Compound & Symmetry & Case & Functional & Remark & Magnetic moment [μ_B/atom] & measured \\
\hline
vanadium niobium oxide (VNbO$_4$) & I$\bar{4}$m2 & (100)-oriented surface, 3.9 Å thick film & DFT (PBE) & - & 0.30 & - \\
LaMn2Si2 & I4/mmm & - & DFT (PBE) & - & 0.72 & saturation moment per atom = 0.616 μB (ThCr2Si2 type, powder, 4.2 K, at 20 kOe, Faraday method) \\
manganese niobium phosphide (MnNbP$_2$) & P$\bar{3}$m1 & (10$\bar{1}$0)-oriented surface, 11.3 Å thick film & DFT (PBEsol) & - & 0.56 & - \\
Al-Co compound AlCo & P$\bar{6}$m2 & - & DFT (PBEsol) & - & 0.29 & - \\
fluorite-type iron disilicide & - & (111)-oriented surface, 12.4 Å thick film & DFT (PBE) & doubtful & 0.00 & - \\
iron cobalt selenide (FeCo$_2$Se$_4$) & C2/m & (001)-oriented surface, 16.1 Å thick film & DFT (PBE) & - & 0.22 & - \\
FeAl & Pm-3m & (110) surface, 4.1 Å film & DFT (PBE) & - & 1.10 & - \\
Ti2AlGaO6 & R3 & - & RPBE & - & 0.20 & - \\
lithium rhenium chloride (Li$_2$ReCl$_6$) & R$\bar{3}$ & two-dimensional structure, 1L nanosheet & HSE06@PBE & - & 0.33 & - \\
iron nickel boride (FeNiB$_2$) & Amm2 & (010)-oriented surface, 7.1 Å thick film & DFT (PBEsol) & - & 0.30 & - \\
Rh-Co compound RhCo & P$\bar{6}$m2 & - & DFT (PBEsol) & - & 1.23 & - \\
ReFe3 & P63/mmc & (0001) surface, 4.0 Å film & DFT (PBE) & - & 0.60 & - \\
Co-Pd-Ni compound CoPdNi & - & (11$\bar{2}$0)-oriented film, approximately 8 Å thick & PW91 & - & 0.97 & - \\
Ru-Ag compound RuAg$_2$ & Fm$\bar{3}$m & (111)-oriented surface, 7.2 Å thick film & DFT (PBE) & - & 0.67 & - \\
beta-iron monoboride & - & - & DFT (r2SCAN) & - & 0.96 & saturation moment per atom = 0.56 μB (extrapolated to 0 K) \\
Co-Cu compound Co$_2$Cu & P2/m & (001)-oriented surface, 18.2 Å thick film & r²SCAN+rVV10 & - & 1.23 & - \\